Computed values

## Al3Tc in Immm
r2SCAN+rVV10 results
G: 83 GPa
modulus of elasticity in tension: 211 GPa

## Ga4Sb4TeZn in R3m, carriers: electrons
HSE06 with spin-orbit coupling where it matters, over all directions results
conduction-band effective mass: 0.12 mₑ

## As3Sb4 in R-3m
r2SCAN+D4 results
net spin moment: 0.0 μB per atom

## zircon-type samarium chromate(V)
DFT (r2SCAN) results
remark: 4f moments left out; the magnetic order is undecided
net spin moment: 0.2 μB per atom

## GeP4SiZn2 in I-4
Boltzmann equation in r2SCAN+rVV10 results
relative coherence contribution to the lattice thermal conductivity at room temperature (BTE, r2SCAN): 0.30 %
anisotropy factor κ_lat(max)/κ_lat(min) at room temperature from the BTE with the r2SCAN meta-GGA: 1.07
κ_lat along the lowest-conductivity axis (T = 300 K, BTE, r²SCAN): 31.17 W/(m K)
mean phonon Γ/ω at room temperature (r2SCAN BTE): 0.75 %
average κ_lat (r2SCAN+vdW, 300 K): 32.6 W/(m K)

## 2H-cadmium iodide
G0W0@r2SCAN results
electron lifetime τ(Ec + 15 eV) from G_0W_0: 0.74 fs

## SnTc2Ti3 in P4/mmm
DFT (r2SCAN) results
crystallographic density Dx: 7.87 g/cc
energy above the convex hull of competing phases: -2 meV/atom
E_coh: 5.49 eV per atom
electronic density of states at the Fermi level N(EF): 0.29 per eV per atom

## CoSnF6 in R-3
DFT (r2SCAN) results
maximum local magnetic moment: 2.63 μ_B
magnetization: 0.00 T
energy of the lowest non-ferromagnetic order relative to the ferromagnetic state: -2 meV per magnetic atom

## NaNb2O4(AsO4) in P21/c
DFT (r2SCAN) results
Debye sound velocity: 3.33 km s⁻¹
maximum speed of sound in any direction: 6.40 km s⁻¹
min. single-crystal sound speed (all directions): 2.36 km s⁻¹
polycrystalline acoustic impedance: 23.5 MRayl
Cahill minimum thermal conductivity κ_min at room temperature: 1.02 W/(m K)

## CuAu-ordered Ga0.5Al0.5As
strained cells' levels (r2SCAN, without spin-orbit coupling) results
electron DP constant: 4.5 eV

## AsS2Sb2 in C2/m
DFT (r2SCAN) results
electronic part of the relative permittivity at the r²SCAN level: 14.57

## FeIr7 in Fm-3m
DFT (r2SCAN) results
compression modulus: 345 GPa

## AlSc2Si2 in P4/mbm
phonons alone in r2SCAN, at 300 K results
r2SCAN electron mean free path at room temperature: 9.0 nm

## PdS in P42/mmc
DFT (r2SCAN) results
net spin moment: 0.0 μB per atom

## La4Co2Sn5 in C2/m
DFT (r2SCAN) results
remark: the magnetic order is undecided
maximum local magnetic moment: 1.62 μ_B
magnetization: 0.12 T
absolute spin polarisation at the Fermi level: 23 %
energy of the lowest non-ferromagnetic order relative to the ferromagnetic state: 0.0 meV per magnetic atom

## Cs2BeO2 in P21/c
r2SCAN+rVV10 results
ΔHf: -2.0 eV per atom

## BiS3Sc in Pnma
HSE06 with spin-orbit coupling results
HSE06 Rashba fraction of the CBM spin texture: 0.00 %
valley splitting at the valence band maximum (HSE06): 0.000 meV
HSE06 lowest direct band gap minus fundamental band gap, both including spin–orbit coupling: 0.20 eV

## platinum digermanide in Pnnm
DFT-LDA results
compression modulus: 140 GPa

## Ba3In2O6 in I4/mmm, gap: HSE06, wavelength: 532, thickness: 500
r2SCAN with independent particles and HSE06's gap, where absorption reaches 1 per μm results
remark: by direct transitions alone, 0.75 eV above the indirect gap
photon energy at which the absorption coefficient reaches 1 μm⁻¹: 2.84 eV

## OSn2Ti6 in I4/mmm
r2SCAN, for the best-conducting or the mean polarisation results
remark: above a zero of ε1 at 0.35 eV that is too damped to count
lowest plasmon resonance energy (max-conductivity or avg. polarization): 8.57 eV

## LiNa3O5Te in P-1
G0W0 with spin-orbit coupling results
theoretical band gap Eg: 5.6 eV

## calcium selenite in Pnma
hybrid DFT (HSE06) results
theoretical min. direct gap: 5.84 eV

## LiNbO3-type lithium tantalate
DD-RSH-CAM with spin-orbit coupling results
theoretical bandgap difference (lowest direct − fundamental, DD-RSH-CAM): 0.02 eV

## Ti4CuO2 in Cmcm
isotropic Eliashberg theory in r2SCAN results
superconducting critical temperature Tc (isotropic Migdal–Eliashberg, r2SCAN, with any spin–orbit coupling correction): 3.5 K